Computed values

r²SCAN+rVV10 run on α-cristobalite SiO2(101) with a single-silanol density of 4.9 nm⁻², band of the bend of CH bonded to two C (mixed with the skeletal bend at C bonded to two C and Si; the 7th highest in wavenumber of 8 such; one mode per cell) at the reacting site after the step O-H* + SiPh(OMe)3 → O-SiPh(OMe)2* + MeOH, lateral cell size 1.6 nm² (remark: not checked against measurements; the product may have lower forms) finished: IR band intensity per simulation cell (electric field along the surface normal) = 0.8 km/mol